Simulation summary

1. BeO4Rb2Si [Cmc21]: r2SCAN meta-GGA volume 14.8 Å³/atom
2. AlInTe3 [R3m]: GW (G₀W₀@r2SCAN) computed band gap 1.19 eV
3. Bi3Mg4Na4Sb [Pmc21]: a learned potential, at 300 K with vibrations, on a structure that the potential relaxed and DFT didn't volume at 300 K with vibrations by a learned potential 27.38 Å³ per atom
4. B4Nd2Os3Re [C2]: r2SCAN meta-GGA (remark: 4f moments left out) net moment 0.00 μB/atom
5. Li2NiAl [F-43m]: r2SCAN meta-GGA volume 12.7 Å³/atom
6. HfSSe [P3m1]: rev-vdW-DF2 energy of formation -1.49 eV/atom
7. double perovskite Ca2NbO6Sc: r2SCAN meta-GGA density 4.28 g/cm³, energy above competing phases -25 meV/atom, cohesive energy 6.59 eV/atom
8. Li3NbO4 [C2]: r2SCAN meta-GGA electronic permittivity by r2SCAN 4.07
9. CsNb2HO5 [P41]: r2SCAN meta-GGA volume 15.8 Å³/atom
10. Cu4RbS3 [P4/mmm]: r2SCAN meta-GGA volume 17.9 Å³/atom
11. YRhC2 [Amm2]: r2SCAN meta-GGA volume 13.3 Å³/atom
12. KNaS [P4/nmm]: the Bethe-Salpeter equation (on r2SCAN's bands) binding energy of the lowest singlet exciton by the Bethe-Salpeter equation 0.456 eV, height of the first bright exciton above the lowest singlet 0.000 meV, total oscillator strength of the first bright exciton 2.32 per nm³, best-polarised oscillator strength of the first bright exciton 3.5 per nm³, height of the lowest singlet exciton above the lowest triplet 70.9 meV